DFT results

monoclinic Sr₂ScSbO₆, holes | HSE06 with spin–orbit coupling | Seebeck coefficient α for a doping density of 1e+18/cm³ at 900 K 852 μV/K | Seebeck coefficient α for a doping density of 1e+19/cm³ at 900 K 654 μV/K | Seebeck coefficient α for a doping density of 1e+20/cm³ at 900 K 456 μV/K | Seebeck coefficient α for a doping density of 1e+21/cm³ at 900 K 259 μV/K
CsCd(NO₂)₃ (space group No. 146), holes | HSE06 with spin–orbit coupling | Seebeck coefficient α for a doping density of 1e+18/cm³ at 900 K 796 μV/K | Seebeck coefficient α for a doping density of 1e+19/cm³ at 900 K 598 μV/K | Seebeck coefficient α for a doping density of 1e+20/cm³ at 900 K 400 μV/K | Seebeck coefficient α for a doping density of 1e+21/cm³ at 900 K 200 μV/K
Sr₂NI (space group No. 166), conduction-band electrons | r2SCAN with spin–orbit coupling | Seebeck coefficient α for a doping density of 1e+18/cm³ at 900 K -671 μV/K | Seebeck coefficient α for a doping density of 1e+19/cm³ at 900 K -474 μV/K | Seebeck coefficient α for a doping density of 1e+20/cm³ at 900 K -279 μV/K | Seebeck coefficient α for a doping density of 1e+21/cm³ at 900 K -112 μV/K
MgPdPt2O6 (space group Cmmm), electrons | r2SCAN with spin–orbit coupling (remark: The undoped crystal's own electrons and holes change the coefficient by 10 μV/K or more up to 10¹⁹ per cm³ at 900 K, and the second set's often at heavier doping and lower temperature too. Those values, of which some even have their sign reversed, hang on the gap, and on giving electrons and holes the same relaxation time. r2SCAN usually makes a gap too narrow. HSE06 gives these bands a gap of 2.18 eV) | Seebeck coefficient α for a doping density of 1e+18/cm³ at 900 K 42 μV/K | Seebeck coefficient α for a doping density of 1e+19/cm³ at 900 K -540 μV/K | Seebeck coefficient α for a doping density of 1e+20/cm³ at 900 K -413 μV/K | Seebeck coefficient α for a doping density of 1e+21/cm³ at 900 K -221 μV/K
CeHf7O16 (space group P1), holes | HSE06 with spin–orbit coupling | Seebeck coefficient α for a doping density of 1e+18/cm³ at 900 K 790 μV/K | Seebeck coefficient α for a doping density of 1e+19/cm³ at 900 K 591 μV/K | Seebeck coefficient α for a doping density of 1e+20/cm³ at 900 K 394 μV/K | Seebeck coefficient α for a doping density of 1e+21/cm³ at 900 K 201 μV/K
alpha-ZnP₂O₆, holes | HSE06 with spin–orbit coupling | Seebeck coefficient α for a doping density of 1e+18/cm³ at 900 K 881 μV/K | Seebeck coefficient α for a doping density of 1e+19/cm³ at 900 K 683 μV/K | Seebeck coefficient α for a doping density of 1e+20/cm³ at 900 K 485 μV/K | Seebeck coefficient α for a doping density of 1e+21/cm³ at 900 K 287 μV/K
MgCdS₂ (space group No. 160), conduction-band electrons | HSE06 with spin–orbit coupling | Seebeck coefficient α for a doping density of 1e+18/cm³ at 900 K -445 μV/K | Seebeck coefficient α for a doping density of 1e+19/cm³ at 900 K -252 μV/K | Seebeck coefficient α for a doping density of 1e+20/cm³ at 900 K -95 μV/K
RbVO₃ (space group No. 57), holes | r2SCAN with spin–orbit coupling (remark: The holes are so heavy that they may hop rather than move in bands, which the calculation assumes) | Seebeck coefficient α for a doping density of 1e+18/cm³ at 900 K 877 μV/K | Seebeck coefficient α for a doping density of 1e+19/cm³ at 900 K 679 μV/K | Seebeck coefficient α for a doping density of 1e+20/cm³ at 900 K 480 μV/K | Seebeck coefficient α for a doping density of 1e+21/cm³ at 900 K 281 μV/K
CaAgAs (space group P-62m), electrons | HSE06 with spin–orbit coupling | Seebeck coefficient α for a doping density of 1e+18/cm³ at 900 K 8 μV/K | Seebeck coefficient α for a doping density of 1e+19/cm³ at 900 K -54 μV/K | Seebeck coefficient α for a doping density of 1e+20/cm³ at 900 K -66 μV/K
Hg₄CdTeSe₄ (space group No. 119), holes | r2SCAN with spin–orbit coupling (remark: The undoped crystal's own electrons and holes change the coefficient by 10 μV/K or more up to 10¹⁹ per cm³ at 300 K, up to 10²⁰ at 600 K and up to 10²⁰ at 900 K, and the second set's often at heavier doping and lower temperature too. Those values, of which some even have their sign reversed, hang on the gap, and on giving electrons and holes the same relaxation time. r2SCAN can close a real gap) | Seebeck coefficient α for a doping density of 1e+18/cm³ at 900 K -61 μV/K | Seebeck coefficient α for a doping density of 1e+19/cm³ at 900 K -42 μV/K | Seebeck coefficient α for a doping density of 1e+20/cm³ at 900 K 131 μV/K | Seebeck coefficient α for a doping density of 1e+21/cm³ at 900 K 106 μV/K
Rb₃Ta(O₂)₄ (space group No. 121), conduction-band electrons | r2SCAN with spin–orbit coupling | Seebeck coefficient α for a doping density of 1e+18/cm³ at 900 K -761 μV/K | Seebeck coefficient α for a doping density of 1e+19/cm³ at 900 K -563 μV/K | Seebeck coefficient α for a doping density of 1e+20/cm³ at 900 K -366 μV/K | Seebeck coefficient α for a doping density of 1e+21/cm³ at 900 K -176 μV/K
PdP2O6 (space group C2/c), holes | HSE06 with spin–orbit coupling (remark: The holes are so heavy that they may hop rather than move in bands, which the calculation assumes) | Seebeck coefficient α for a doping density of 1e+18/cm³ at 900 K 838 μV/K | Seebeck coefficient α for a doping density of 1e+19/cm³ at 900 K 639 μV/K | Seebeck coefficient α for a doping density of 1e+20/cm³ at 900 K 440 μV/K | Seebeck coefficient α for a doping density of 1e+21/cm³ at 900 K 238 μV/K
Sc₂VO₄(AsO₄) (space group No. 119), conduction-band electrons | HSE06 with spin–orbit coupling | Seebeck coefficient α for a doping density of 1e+18/cm³ at 900 K -719 μV/K | Seebeck coefficient α for a doping density of 1e+19/cm³ at 900 K -521 μV/K | Seebeck coefficient α for a doping density of 1e+20/cm³ at 900 K -325 μV/K | Seebeck coefficient α for a doping density of 1e+21/cm³ at 900 K -148 μV/K
MgZnSe₂ (space group No. 160), conduction-band electrons | r2SCAN with spin–orbit coupling | Seebeck coefficient α for a doping density of 1e+18/cm³ at 900 K -409 μV/K | Seebeck coefficient α for a doping density of 1e+19/cm³ at 900 K -219 μV/K | Seebeck coefficient α for a doping density of 1e+20/cm³ at 900 K -78 μV/K
ZnSnSbP (space group No. 9), conduction-band electrons | r2SCAN with spin–orbit coupling (remark: The undoped crystal's own electrons and holes change the coefficient by 10 μV/K or more up to 10¹⁸ per cm³ at 900 K, and the second set's often at heavier doping and lower temperature too. Those values hang on the gap, and on giving electrons and holes the same relaxation time. r2SCAN usually makes a gap too narrow. HSE06 gives these bands a gap of 0.91 eV) | Seebeck coefficient α for a doping density of 1e+18/cm³ at 900 K -298 μV/K | Seebeck coefficient α for a doping density of 1e+19/cm³ at 900 K -381 μV/K | Seebeck coefficient α for a doping density of 1e+20/cm³ at 900 K -228 μV/K | Seebeck coefficient α for a doping density of 1e+21/cm³ at 900 K -110 μV/K
half-Heusler YPdBi (space group No. 216), holes | HSE06 with spin–orbit coupling | Seebeck coefficient α for a doping density of 1e+18/cm³ at 900 K -15 μV/K | Seebeck coefficient α for a doping density of 1e+19/cm³ at 900 K 7 μV/K | Seebeck coefficient α for a doping density of 1e+20/cm³ at 900 K 104 μV/K
Cu2SiSeS2 (space group Imm2), electrons | r2SCAN with spin–orbit coupling (remark: The undoped crystal's own electrons and holes change the coefficient by 10 μV/K or more up to 10¹⁸ per cm³ at 600 K and up to 10¹⁹ at 900 K, and the second set's often at heavier doping and lower temperature too. Those values hang on the gap, and on giving electrons and holes the same relaxation time. r2SCAN usually makes a gap too narrow. HSE06 gives these bands a gap of 1.26 eV) | Seebeck coefficient α for a doping density of 1e+18/cm³ at 900 K -205 μV/K | Seebeck coefficient α for a doping density of 1e+19/cm³ at 900 K -303 μV/K | Seebeck coefficient α for a doping density of 1e+20/cm³ at 900 K -249 μV/K | Seebeck coefficient α for a doping density of 1e+21/cm³ at 900 K -86 μV/K
Mg3N2 (space group Ia-3), holes | r2SCAN with spin–orbit coupling | Seebeck coefficient α for a doping density of 1e+18/cm³ at 900 K 883 μV/K | Seebeck coefficient α for a doping density of 1e+19/cm³ at 900 K 685 μV/K | Seebeck coefficient α for a doping density of 1e+20/cm³ at 900 K 487 μV/K | Seebeck coefficient α for a doping density of 1e+21/cm³ at 900 K 289 μV/K
Sr₃Ga₃Ge₂SbO₁₄ (space group No. 150), holes | r2SCAN with spin–orbit coupling (remark: The holes are so heavy that they may hop rather than move in bands, which the calculation assumes) | Seebeck coefficient α for a doping density of 1e+18/cm³ at 900 K 846 μV/K | Seebeck coefficient α for a doping density of 1e+19/cm³ at 900 K 648 μV/K | Seebeck coefficient α for a doping density of 1e+20/cm³ at 900 K 449 μV/K | Seebeck coefficient α for a doping density of 1e+21/cm³ at 900 K 249 μV/K
Rb₂LaNb₂O₇Cl (space group No. 123), conduction-band electrons | HSE06 with spin–orbit coupling | Seebeck coefficient α for a doping density of 1e+18/cm³ at 900 K -598 μV/K | Seebeck coefficient α for a doping density of 1e+19/cm³ at 900 K -400 μV/K | Seebeck coefficient α for a doping density of 1e+20/cm³ at 900 K -206 μV/K | Seebeck coefficient α for a doping density of 1e+21/cm³ at 900 K -45 μV/K
Pb₃ZrTi₂O₉ (space group No. 25), conduction-band electrons | r2SCAN with spin–orbit coupling | Seebeck coefficient α for a doping density of 1e+18/cm³ at 900 K -723 μV/K | Seebeck coefficient α for a doping density of 1e+19/cm³ at 900 K -525 μV/K | Seebeck coefficient α for a doping density of 1e+20/cm³ at 900 K -326 μV/K | Seebeck coefficient α for a doping density of 1e+21/cm³ at 900 K -130 μV/K
In3(BF4)F2 (space group Cmcm), electrons | r2SCAN with spin–orbit coupling | Seebeck coefficient α for a doping density of 1e+18/cm³ at 900 K -696 μV/K | Seebeck coefficient α for a doping density of 1e+19/cm³ at 900 K -498 μV/K | Seebeck coefficient α for a doping density of 1e+20/cm³ at 900 K -302 μV/K | Seebeck coefficient α for a doping density of 1e+21/cm³ at 900 K -127 μV/K
trirutile-type Li₂GeF₆, holes | r2SCAN with spin–orbit coupling | Seebeck coefficient α for a doping density of 1e+18/cm³ at 900 K 815 μV/K | Seebeck coefficient α for a doping density of 1e+19/cm³ at 900 K 617 μV/K | Seebeck coefficient α for a doping density of 1e+20/cm³ at 900 K 419 μV/K | Seebeck coefficient α for a doping density of 1e+21/cm³ at 900 K 228 μV/K
CsLaS2 (space group R-3m), electrons | r2SCAN with spin–orbit coupling | Seebeck coefficient α for a doping density of 1e+18/cm³ at 900 K -678 μV/K | Seebeck coefficient α for a doping density of 1e+19/cm³ at 900 K -480 μV/K | Seebeck coefficient α for a doping density of 1e+20/cm³ at 900 K -285 μV/K | Seebeck coefficient α for a doping density of 1e+21/cm³ at 900 K -113 μV/K
Ba₃Sc₂O₅Se (space group No. 123), holes | HSE06 with spin–orbit coupling | Seebeck coefficient α for a doping density of 1e+18/cm³ at 900 K 688 μV/K | Seebeck coefficient α for a doping density of 1e+19/cm³ at 900 K 490 μV/K | Seebeck coefficient α for a doping density of 1e+20/cm³ at 900 K 298 μV/K | Seebeck coefficient α for a doping density of 1e+21/cm³ at 900 K 143 μV/K
Mg4B6O12S (space group I-43m), electrons | HSE06 with spin–orbit coupling | Seebeck coefficient α for a doping density of 1e+18/cm³ at 900 K -550 μV/K | Seebeck coefficient α for a doping density of 1e+19/cm³ at 900 K -353 μV/K | Seebeck coefficient α for a doping density of 1e+20/cm³ at 900 K -169 μV/K
BiAlBr6 (space group P-1), holes | HSE06 with spin–orbit coupling | Seebeck coefficient α for a doping density of 1e+18/cm³ at 900 K 787 μV/K | Seebeck coefficient α for a doping density of 1e+19/cm³ at 900 K 588 μV/K | Seebeck coefficient α for a doping density of 1e+20/cm³ at 900 K 390 μV/K | Seebeck coefficient α for a doping density of 1e+21/cm³ at 900 K 193 μV/K
Cs₂NaVO₄ (space group No. 11), holes | r2SCAN with spin–orbit coupling (remark: The holes are so heavy that they may hop rather than move in bands, which the calculation assumes) | Seebeck coefficient α for a doping density of 1e+18/cm³ at 900 K 892 μV/K | Seebeck coefficient α for a doping density of 1e+19/cm³ at 900 K 694 μV/K | Seebeck coefficient α for a doping density of 1e+20/cm³ at 900 K 495 μV/K | Seebeck coefficient α for a doping density of 1e+21/cm³ at 900 K 296 μV/K
SrSi(AsO₄)₂ (space group No. 12), holes | HSE06 with spin–orbit coupling | Seebeck coefficient α for a doping density of 1e+18/cm³ at 900 K 781 μV/K | Seebeck coefficient α for a doping density of 1e+19/cm³ at 900 K 582 μV/K | Seebeck coefficient α for a doping density of 1e+20/cm³ at 900 K 384 μV/K | Seebeck coefficient α for a doping density of 1e+21/cm³ at 900 K 188 μV/K
BaYZn₃GaO₇ (space group No. 186), holes | r2SCAN with spin–orbit coupling | Seebeck coefficient α for a doping density of 1e+18/cm³ at 900 K 833 μV/K | Seebeck coefficient α for a doping density of 1e+19/cm³ at 900 K 634 μV/K | Seebeck coefficient α for a doping density of 1e+20/cm³ at 900 K 436 μV/K | Seebeck coefficient α for a doping density of 1e+21/cm³ at 900 K 236 μV/K
4H-SiC (space group P63mc), holes | HSE06 with spin–orbit coupling | Seebeck coefficient α for a doping density of 1e+18/cm³ at 900 K 740 μV/K | Seebeck coefficient α for a doping density of 1e+19/cm³ at 900 K 542 μV/K | Seebeck coefficient α for a doping density of 1e+20/cm³ at 900 K 345 μV/K | Seebeck coefficient α for a doping density of 1e+21/cm³ at 900 K 157 μV/K
YAg₃P₂S₈ (space group No. 15), conduction-band electrons | r2SCAN with spin–orbit coupling | Seebeck coefficient α for a doping density of 1e+18/cm³ at 900 K -707 μV/K | Seebeck coefficient α for a doping density of 1e+19/cm³ at 900 K -509 μV/K | Seebeck coefficient α for a doping density of 1e+20/cm³ at 900 K -312 μV/K | Seebeck coefficient α for a doping density of 1e+21/cm³ at 900 K -120 μV/K